Computed values

## WCrO6, atomically thin sheet
GGA-PBEsol results
remark: doubtful
electron affinity: 6.94 eV

## molybdenum ditelluride, atomically thin sheet
GGA-PBE results
electron affinity: 3.78 eV

## TiSn2S6, atomically thin sheet, strained +2.25% along both in-plane axes
GGA-PBE results
electron affinity: 5.93 eV

## TiHf2S4Se2, atomically thin sheet
PW91 results
electron affinity: 5.44 eV

## ordered WS1.5Se0.5, atomically thin sheet, +2% uniaxial strain along the shortest lattice vector
r²SCAN results
remark: doubtful
electron affinity: 3.80 eV

## GeSe, sheet, +1.6% biaxial strain in its plane
GGA-PBE results
electron affinity: 3.49 eV

## zirconium molybdate, atomically thin sheet, strained +2% along both in-plane axes
r²SCAN results
electron affinity: 5.45 eV

## In2Ga2Se3Te, atomically thin sheet, strained +1.5% along both in-plane axes
r²SCAN results
remark: doubtful
electron affinity: 4.13 eV

## Ge2MoCrSe6, atomically thin sheet
GGA-PBE results
remark: not the ground state
electron affinity: 5.00 eV

## SnCdSe2, atomically thin sheet
GGA-PBEsol results
remark: doubtful
electron affinity: 4.02 eV

## BiSbSe3, atomically thin sheet
r2SCAN+D3(BJ) results
remark: doubtful
electron affinity: 4.86 eV

## BiSbBr6, atomically thin sheet
LAK results
electron affinity: 3.89 eV

## In8Te2Se5S, atomically thin sheet, uniaxially strained in-plane by -1.5%, normal to a shortest lattice vector
HSE06@PBE results
electron affinity: 3.90 eV

## HfSeTe, sheet
r²SCAN results
electron affinity: 4.69 eV

## Ga2Te2ClI, atomically thin sheet, strained +0.75% along both in-plane axes
HSE03 results
remark: doubtful
electron affinity: 4.17 eV

## SnSSe, atomically thin sheet
GGA-PBEsol results
electron affinity: 5.43 eV

## Bi2Sb2SeTe5, atomically thin sheet, +0.75% uniaxial strain along the shortest lattice vector
RPBE results
electron affinity: 4.35 eV

## arsenic trisulfide, atomically thin sheet
HSE06@PBE results
electron affinity: 4.31 eV

## BiSbTe3, atomically thin sheet
GGA-PBEsol results
electron affinity: 4.41 eV

## Sn3SSe5, atomically thin sheet
LDA results
remark: doubtful
electron affinity: 5.48 eV

## TiZr2S6, atomically thin sheet, uniaxially strained in-plane by +1.2%, normal to a shortest lattice vector
HSE03 results
electron affinity: 5.36 eV

## Sb2Se2Te, sheet
GGA-PBE results
remark: doubtful
electron affinity: 4.32 eV

## MnPS3, sheet, on the lattice of MnPSe3
HSE06 results
electron affinity: 4.37 eV

## ordered In0.5Ga0.5S, atomically thin sheet
PBE0@PBE results
remark: doubtful
electron affinity: 3.92 eV

## PtSSe, atomically thin sheet, strained +1.5% along both in-plane axes
GGA-PBEsol results
electron affinity: 4.50 eV

## ZrSn3S8, atomically thin sheet, strained +2.4% along both in-plane axes
rSCAN results
electron affinity: 6.01 eV

## copper tungsten sulfide, atomically thin sheet, uniaxially strained in-plane by +4%, normal to a shortest lattice vector
HSE06 results
electron affinity: 3.99 eV

## TiBr2, sheet
r²SCAN results
electron affinity: 4.25 eV

## ZrPtSe4, atomically thin sheet
MS2 results
electron affinity: 4.83 eV

## gallium telluride, atomically thin sheet, uniaxially strained in-plane by +1.5%, normal to a shortest lattice vector
HSE06@PBE results
electron affinity: 3.71 eV

## GST124, atomically thin sheet, strained +1.5% along both in-plane axes
GGA-PBE results
remark: doubtful
electron affinity: 5.06 eV

## In6Se5S, sheet, -1.2% biaxial strain in its plane
GGA-PBEsol results
electron affinity: 4.26 eV